Task: estimate the DFT (PBEsol) result for YNbSi(100) (P4/nmm) (13.9 Å thin film).
Answer: N(E) within ~0.2 eV of EF 1.058 states/eV per atom

Q: What does r2SCAN meta-GGA give for ordered Hf0.5Ti1.5Mn (P4/mmm)?
A: The calculated E_gap is 0.00 eV.

Q: What does r2SCAN meta-GGA give for Hf4Ti4Al15Ga (Cm) (widely separated impurity pair)?
A: The shortest Ga–Ga distance is 5.181 Å.

Q: What does DFT (PBEsol) give for Mg2Zn5FeSe4Te4 (P3m1) (far pair) (remark: doubtful: the cells may differ in a second way, such as a distortion that only some of them made, so their differences needn't come from the stated change)?
A: The energy of the pair relative to the two isolated defects is -0.041 eV.